Task: estimate the r2SCAN result for InZnFe$_{4}$Ti$_{6}$ (I4/mmm, #139).
Answer: density 6.754 g/cm³, mean distance to the nearest neighbour 2.597 Å, lattice constant a 4.167 Å, lattice constant c 19.56 Å, mean distance from Zn to its 14 nearest neighbours 2.963 Å and mean distance from In to its 14 nearest neighbours 2.962 Å

Task: estimate the r2SCAN result for SiN2 (Pa-3) (+2.4% biaxial strain in the (001) plane).
Answer: density 4.094 g/cm³, mean distance to the nearest neighbour 1.616 Å, shortest distance from N to its first shell of neighbours 1.484 Å, longest distance from N to its first shell of neighbours 1.484 Å and strain normal to the (001) plane -0.837 %

Q: What does r2SCAN give for Tl2PdHgF6 (C2/m)?
A: The density is 7.864 g/cm³, the mean distance to the nearest neighbour is 2.159 Å, the lattice constant a is 12.02 Å, the β of the conventional cell is 103.1 ° and the mean distance from the F site to its first shell of neighbours is 2.005 Å.

Q: What does r2SCAN give for Ca2Pd2Cu (Immm)?
A: The density is 5.766 g/cm³, the mean distance to the nearest neighbour is 2.721 Å, the lattice constant a is 4.267 Å, the lattice constant b is 5.608 Å, the lattice constant c is 8.583 Å and the mean distance from the Cu site to its 4 nearest neighbours is 2.565 Å.

Task: estimate the r2SCAN result for AlN (F$\bar{4}$3m, #216) ((001) biaxial strain, ε = +2%).
Answer: density 3.213 g/cm³, mean distance to the nearest neighbour 1.903 Å, shortest distance from Al to its first shell of neighbours 1.903 Å, longest distance from Al to its first shell of neighbours 1.903 Å and strain normal to the (001) plane -2.217 %
When unstrained AlN (P63mc) is measured, the density is 3.25 g/cm³ (ceramic).

Task: estimate the r2SCAN result for ZrSi$_{3}$CGe$_{3}$ (Pmm2, #25).
Answer: density 4.290 g/cm³, mean distance to the nearest neighbour 2.186 Å, lattice constant a 3.885 Å, lattice constant b 7.178 Å, lattice constant c 5.626 Å and mean distance from the Zr site to its 4 nearest neighbours 2.450 Å

Q: What does r2SCAN+D3(BJ) give for VO$_{4}$ (C2/c, #15)?
A: The density is 3.314 g/cm³, the mean distance to the nearest neighbour is 1.532 Å, the lattice constant a is 10.85 Å, the lattice constant b is 8.254 Å, the lattice constant c is 5.606 Å and the β of the conventional cell is 113.4 °.

Q: What does r2SCAN give for Zn$_{4}$RhSc (F$\bar{4}$3m, #216) (uniaxially strained by +2.4% along [001])?
A: The density is 7.796 g/cm³, the mean distance to the nearest neighbour is 2.590 Å, the shortest distance from Sc to its first shell of neighbours is 2.906 Å, the longest distance from Sc to its first shell of neighbours is 3.049 Å and the mean transverse strain is -0.504 %.

Q: What does r2SCAN give for MoZr$_{2}$HfN$_{4}$ (Pmmm, #47)?
A: The density is 9.263 g/cm³, the mean distance to the nearest neighbour is 2.214 Å, the lattice constant a is 3.183 Å, the lattice constant b is 4.529 Å, the lattice constant c is 6.379 Å and the mean distance from the Mo site to its 6 nearest neighbours is 2.294 Å.

Q: What does PBEsol give for In$_{2}$YCsBrCl$_{5}$ (P1, #1)?
A: The density is 3.378 g/cm³, the mean distance to the nearest neighbour is 2.776 Å, the lattice constant a is 7.082 Å, the lattice constant b is 7.833 Å, the lattice constant c is 8.080 Å and the mean distance from Cl to its nearest neighbour is 2.632 Å.

Task: estimate the PBEsol result for Fe$_{3}$Co$_{2}$ (C2/m, #12).
Answer: density 8.632 g/cm³, mean distance to the nearest neighbour 2.417 Å, lattice constant a 11.54 Å, lattice constant b 3.946 Å, lattice constant c 2.437 Å and β of the conventional cell 98.19 °

Task: estimate the PBEsol result for CsLiS (P-6m2).
Answer: density 3.585 g/cm³, mean distance to the nearest neighbour 2.807 Å, lattice constant a 4.220 Å, lattice constant c 5.162 Å and mean distance from the S site to its 3 nearest neighbours 2.436 Å

Task: estimate the r2SCAN result for RhMo (P$\bar{6}$m2, #187).
Answer: density 11.32 g/cm³, mean distance to the nearest neighbour 2.724 Å, lattice constant a 2.762 Å, lattice constant c 4.417 Å and mean distance from the Mo site to its 12 nearest neighbours 2.743 Å

Task: estimate the r2SCAN result for ordered Mg$_{0.5}$Zn$_{1.5}$Ag (P6/mmm, #191).
Answer: density 7.079 g/cm³, mean distance to the nearest neighbour 2.673 Å, lattice constant a 5.136 Å, lattice constant c 4.478 Å and mean distance from the Ag site to its 6 nearest neighbours 2.686 Å

Q: What does r2SCAN give for CuAgCoTi (F$\bar{4}$3m, #216)?
A: The density is 8.265 g/cm³, the mean distance to the nearest neighbour is 2.628 Å, the lattice constant a is 6.069 Å and the mean distance from the Ag site to its 8 nearest neighbours is 2.628 Å.

Task: estimate the PBEsol result for LiNO3 (lithium nitrate) (R32).
Answer: density 2.278 g/cm³, mean distance to the nearest neighbour 1.441 Å, lattice constant a 4.665 Å, lattice constant c 8.000 Å and mean distance from the Li site to its 6 nearest neighbours 2.179 Å
Experimentally, LiNO3 (R-3c) has a density of 2.38 g/cm³ (298 K).

Task: estimate the r2SCAN result for AlLaLi$_{2}$Te$_{4}$ (P2/m, #10).
Answer: density 5.022 g/cm³, mean distance to the nearest neighbour 2.954 Å, lattice constant a 7.438 Å, lattice constant b 4.258 Å, lattice constant c 7.577 Å and β of the conventional cell 108.0 °

Q: What does r2SCAN give for Fr3CsAt4 (Im-3m)?
A: The density is 6.250 g/cm³, the mean distance to the nearest neighbour is 4.138 Å, the lattice constant a is 9.555 Å, the mean distance from Fr to its 8 nearest neighbours is 4.138 Å and the mean distance from Cs to its 8 nearest neighbours is 4.138 Å.

Task: estimate the r2SCAN result for Cu$_{4}$BeS$_{4}$Te (R3m, #160).
Answer: density 4.803 g/cm³, mean distance to the nearest neighbour 2.224 Å, lattice constant a 3.610 Å, lattice constant c 47.69 Å and mean distance from the Cu site to its 4 nearest neighbours 2.314 Å

Task: estimate the r2SCAN result for GaIn$_{2}$Ni$_{3}$Co$_{3}$Hf$_{3}$ (Imm2, #44).
Answer: density 11.09 g/cm³, mean distance to the nearest neighbour 2.633 Å, lattice constant a 4.373 Å, lattice constant b 13.12 Å, lattice constant c 6.199 Å and mean distance from In to its 8 nearest neighbours 2.712 Å

Task: estimate the r2SCAN result for BiGeTe$_{2}$ (R$\bar{3}$m, #166).
Answer: density 7.497 g/cm³, mean distance to the nearest neighbour 3.052 Å, lattice constant a 4.231 Å, lattice constant c 23.01 Å and mean distance from the Bi site to its 6 nearest neighbours 3.222 Å

Task: estimate the PBEsol result for ZnGe (C2/m).
Answer: density 6.013 g/cm³, mean distance to the nearest neighbour 2.470 Å, lattice constant a 8.023 Å, lattice constant b 3.814 Å, lattice constant c 5.362 Å and β of the conventional cell 111.7 °

Q: What does r2SCAN give for BiGaCo$_{2}$O$_{6}$ (R3, #146) (remark: not the ground state)?
A: The density is 7.696 g/cm³, the mean distance to the nearest neighbour is 1.957 Å, the lattice constant a is 5.158 Å, the lattice constant c is 13.84 Å and the mean distance from the Co site to its 6 nearest neighbours is 2.001 Å.

Q: What does r2SCAN give for Cd4MgTe5 (I-4m2)?
A: The density is 5.283 g/cm³, the mean distance to the nearest neighbour is 2.827 Å, the lattice constant a is 4.629 Å, the lattice constant c is 32.62 Å and the mean distance from the Te site to its 4 nearest neighbours is 2.832 Å.

Task: estimate the r2SCAN result for TiWSiN (Pmm2, #25).
Answer: density 8.945 g/cm³, mean distance to the nearest neighbour 2.264 Å, lattice constant a 2.795 Å, lattice constant b 2.814 Å, lattice constant c 6.463 Å and mean distance from the Ti site to its 2 nearest neighbours 2.136 Å

Q: What does r2SCAN give for ordered Ba$_{0.5}$Sr$_{1.5}$N$_{2}$Cl (P1, #1)?
A: The density is 4.198 g/cm³, the mean distance to the nearest neighbour is 2.101 Å, the lattice constant a is 4.159 Å, the lattice constant b is 6.881 Å, the lattice constant c is 7.723 Å and the mean distance from Sr to its 5 nearest neighbours is 2.640 Å.

Q: What does r2SCAN give for BeZn5SSe5 (Pm)?
A: The density is 4.968 g/cm³, the mean distance to the nearest neighbour is 2.347 Å, the lattice constant a is 6.778 Å, the lattice constant b is 3.917 Å, the lattice constant c is 9.603 Å and the β of the conventional cell is 90.22 °.

Task: estimate the HSE06 result for Mg2Zn3CdS2Se4 (P1).
Answer: density 4.260 g/cm³, mean distance to the nearest neighbour 2.427 Å, lattice constant a 6.664 Å, lattice constant b 7.042 Å, lattice constant c 7.063 Å and mean distance from Cd to its 4 nearest neighbours 2.617 Å

Task: estimate the r2SCAN result for InSrRb$_{2}$ (P4/mmm, #123).
Answer: density 2.717 g/cm³, mean distance to the nearest neighbour 3.967 Å, lattice constant a 4.322 Å, lattice constant c 12.21 Å and mean distance from the Rb site to its 13 nearest neighbours 4.367 Å

Q: What does r2SCAN give for Co$_{5}$Ta$_{3}$ (Cmmm, #65)?
A: The density is 13.49 g/cm³, the mean distance to the nearest neighbour is 2.515 Å, the lattice constant a is 6.873 Å, the lattice constant b is 7.777 Å, the lattice constant c is 3.857 Å and the mean distance from Co to its 12 nearest neighbours is 2.640 Å.

Q: What does r2SCAN give for Ag$_{2}$RbH$_{3}$ (Immm, #71)?
A: The density is 5.535 g/cm³, the mean distance to the nearest neighbour is 2.065 Å, the lattice constant a is 3.326 Å, the lattice constant b is 5.201 Å, the lattice constant c is 10.55 Å and the mean distance from the Ag site to its 5 nearest neighbours is 2.197 Å.

Q: What does r2SCAN give for AuLu$_{2}$LiO$_{2}$Te$_{2}$ (P$\bar{4}$m2, #115)?
A: The density is 9.138 g/cm³, the mean distance to the nearest neighbour is 2.518 Å, the lattice constant a is 3.963 Å, the lattice constant c is 9.729 Å and the mean distance from the Lu site to its 4 nearest neighbours is 2.229 Å.